Q: What does r²SCAN give for Li on Ge's site in α-quartz GeO2 in P3121?
A: The unpaired electrons (charge +3) is 0.0, the unpaired electrons (charge +2) is 1, the unpaired electrons (charge +1) is 0.0, the unpaired electrons (charge 0) is 1, the unpaired electrons (charge -1) is 0.0 and the unpaired electrons (charge -2) is 1.

Q: What does r²SCAN give for a gallium-on-titanium substitution in ordered PbZr$_{0.5}$Ti$_{0.5}$O$_{3}$ in R3m?
A: The unpaired electrons (charge +1) is 0.0, the unpaired electrons (charge 0) is 1 and the unpaired electrons (charge -1) is 0.0.

Task: estimate the r²SCAN result for silver at an interstitial site in ordered Mg$_{0.5}$Zn$_{0.5}$O in Pmc2$_{1}$ (ordered alloy) (remark: a lower state may be missing; the spin is unsure).
Answer: unpaired electrons (charge +2) 1, unpaired electrons (charge +1) 0.0 and local moment on the Ag atom (charge +2, in its PAW sphere) 0.34 μB

Q: What does r²SCAN give for a platinum-on-scandium substitution in ordered Sc$_{0.125}$Al$_{0.875}$N in Cm (ordered alloy) (remark: the spin is unsure)?
A: The unpaired electrons (charge +3) is 0.0, the unpaired electrons (charge +2) is 1, the unpaired electrons (charge +1) is 2, the unpaired electrons (charge 0) is 3, the unpaired electrons (charge -1) is 2 and the unpaired electrons (charge -2) is 1.

Q: What does r²SCAN give for platinum at an interstitial site in MgAl$_{2}$O$_{4}$ spinel (remark: the spin is unsure; a lower state may be missing)?
A: The unpaired electrons (charge +2) is 0.0, the unpaired electrons (charge +1) is 1, the unpaired electrons (charge 0) is 0.0 and the local moment on the Pt atom (charge +1, in its PAW sphere) is 0.64 μB.

Q: What does r²SCAN give for a scandium-on-tungsten substitution in WO$_{3}$ in P2$_{1}$/c?
A: The unpaired electrons (charge +2) is 1, the unpaired electrons (charge +1) is 0.0, the unpaired electrons (charge 0) is 1, the unpaired electrons (charge -1) is 0.0 and the unpaired electrons (charge -3) is 0.0.

Task: estimate the r²SCAN+rVV10 result for a molybdenum-on-aluminum substitution in ordered Ga$_{0.5}$Al$_{0.5}$Sb in P$\bar{4}$m2 (ordered alloy) (remark: the spin is unsure).
Answer: unpaired electrons (charge +1) 2, unpaired electrons (charge -1) 0.0 and local moment on the Mo atom (charge +1, in its PAW sphere) 1.88 μB

Q: What does r²SCAN give for potassium at an interstitial site in YAl$_{3}$N$_{4}$ in Cm (ordered alloy) (remark: a lower state may be missing)?
A: The unpaired electrons (charge +1) is 0.0 and the unpaired electrons (charge 0) is 1.

Q: What does r²SCAN give for a manganese-on-gallium substitution in ordered Ga$_{0.125}$Al$_{0.875}$N in Cm (ordered alloy)?
A: The unpaired electrons (charge +2) is 2, the unpaired electrons (charge +1) is 3, the unpaired electrons (charge 0) is 4, the unpaired electrons (charge -1) is 5, the local moment on the Mn atom (charge +2, in its PAW sphere) is 1.97 μB and the local moment on the Mn atom (charge +1, in its PAW sphere) is 2.82 μB.

Task: estimate the r²SCAN+rVV10 result for ruthenium at an interstitial site in ordered AlSb$_{0.75}$As$_{0.25}$ in P$\bar{4}$3m (ordered alloy) (remark: the spin is unsure; a lower state may be missing).
Answer: unpaired electrons (charge +2) 0.0, unpaired electrons (charge +1) 1, unpaired electrons (charge 0) 2, unpaired electrons (charge -1) 1, local moment on the Ru atom (charge +1, in its PAW sphere) 0.79 μB and local moment on the Ru atom (charge 0, in its PAW sphere) 1.49 μB

Task: estimate the r²SCAN+rVV10 result for a tungsten-on-cadmium substitution in ordered Mg$_{0.75}$Cd$_{0.25}$Te in P$\bar{4}$3m (ordered alloy) (remark: the spin is unsure).
Answer: unpaired electrons (charge +2) 2, unpaired electrons (charge +1) 3, unpaired electrons (charge -1) 5, local moment on the W atom (charge +2, in its PAW sphere) 1.65 μB, local moment on the W atom (charge +1, in its PAW sphere) 2.41 μB and local moment on the W atom (charge -1, in its PAW sphere) 3.51 μB

Task: estimate the r²SCAN result for a platinum-on-niobium substitution in ferroelectric LiNbO$_{3}$ in R3c (remark: the spin is unsure).
Answer: unpaired electrons (charge -1) 0.0, unpaired electrons (charge -2) 1, local moment on the Pt atom (charge +4, in its PAW sphere) 0.23 μB, local moment on the Pt atom (charge +3, in its PAW sphere) 0.61 μB, local moment on the Pt atom (charge +2, in its PAW sphere) 0.81 μB and local moment on the Pt atom (charge +1, in its PAW sphere) 0.62 μB

Task: estimate the r²SCAN result for a potassium-on-gallium substitution in ordered Ga$_{0.75}$Al$_{0.25}$P in P$\bar{4}$3m (ordered alloy) (remark: the spin is unsure).
Answer: unpaired electrons (charge 0) 2, unpaired electrons (charge -1) 1, unpaired electrons (charge -2) 0.0, local moment on the K atom (charge 0, in its PAW sphere) 0.09 μB and local moment on the K atom (charge -1, in its PAW sphere) 0.02 μB

Q: What does r²SCAN give for carbon at an interstitial site in ordered Ga$_{0.875}$Al$_{0.125}$As in F$\bar{4}$3m (ordered alloy) (remark: the spin is unsure; a lower state may be missing)?
A: The unpaired electrons (charge +1) is 1, the unpaired electrons (charge 0) is 2, the unpaired electrons (charge -1) is 1, the local moment on the C atom (charge +1, in its PAW sphere) is 0.37 μB, the local moment on the C atom (charge 0, in its PAW sphere) is 0.43 μB and the local moment on the C atom (charge -1, in its PAW sphere) is 0.37 μB.

Task: estimate the r²SCAN+rVV10 result for interstitial Mo in Ge4Se3S in P-1 (an ordered alloy) (remark: the spin is unsure; a lower state may be missing).
Answer: unpaired electrons (charge +3) 3, unpaired electrons (charge -2) 0.0 and local moment on the Mo atom (charge +3, in its PAW sphere) 2.08 μB

Task: estimate the r²SCAN result for a chromium-on-aluminum substitution in ordered Ga$_{0.25}$Al$_{0.75}$P in P$\bar{4}$3m (ordered alloy).
Answer: unpaired electrons (charge +1) 2, unpaired electrons (charge 0) 3, unpaired electrons (charge -1) 4, unpaired electrons (charge -2) 5, local moment on the Cr atom (charge +1, in its PAW sphere) 2.27 μB and local moment on the Cr atom (charge 0, in its PAW sphere) 2.75 μB